Simulation summary

[DFT-LDA] PtCu4 [R-3m]: lowest optical phonon at the zone centre (negative if imaginary) = 57.59 cm⁻¹
[PET-MAD-S 1.6 (machine-learned potential)] CdSnSeTe [R3m]: lowest optical phonon at the zone centre (negative if imaginary) = 55.41 cm⁻¹
[PET-OMAD-S (machine-learned potential)] TiPdSi2 [Pmc21]: lowest optical phonon at the zone centre (negative if imaginary) = 92.09 cm⁻¹
[DFT (PBEsol)] Al2PAs [R3m]: lowest optical phonon at the zone centre (negative if imaginary) = 85.48 cm⁻¹
[DFT (PBE)] Ta2NbN3 [P-62c]: lowest optical phonon at the zone centre (negative if imaginary) = 147.4 cm⁻¹
[PET-OMAD-S (machine-learned potential)] K2Na3Cl5 [I4/mmm]: lowest optical phonon at the zone centre (negative if imaginary) = 39.88 cm⁻¹
[SevenNet-0 (machine-learned potential)] PdNiSi [P3m1]: lowest optical phonon at the zone centre (negative if imaginary) = 95.10 cm⁻¹
[MACE-MPA-0 (machine-learned potential)] Hf4ZrN5 [Immm]: lowest optical phonon at the zone centre (negative if imaginary) = 80.11 cm⁻¹
[EAM (force field)] TiW4 [Fmmm]: lowest optical phonon at the zone centre (negative if imaginary) = 61.06 cm⁻¹
[DFT (PBEsol)] ordered InP0.8Sb0.2 [R3m]: lowest optical phonon at the zone centre (negative if imaginary) = 26.83 cm⁻¹
[SevenNet-l3i5 (machine-learned potential)] ordered Ta0.5Nb0.5N [P-3m1]: lowest optical phonon at the zone centre (negative if imaginary) = 128.0 cm⁻¹
[DFT (PBE)] TiTaGe2 [Amm2]: lowest optical phonon at the zone centre (negative if imaginary) = 93.52 cm⁻¹
[DFT (PBEsol)] Ti6GaAl5 [C2/m]: lowest optical phonon at the zone centre (negative if imaginary) = 99.00 cm⁻¹
[EAM (force field)] Ni2Au [C2/m]: lowest optical phonon at the zone centre (negative if imaginary) = 54.05 cm⁻¹
[rev-vdW-DF2] BN (boron nitride) [Fmm2], ultrathin sheet, 1 layer: lowest optical phonon at the zone centre (negative if imaginary) = 800.6 cm⁻¹
[DFT (PBEsol)] CdGePAs [R3m]: lowest optical phonon at the zone centre (negative if imaginary) = 44.31 cm⁻¹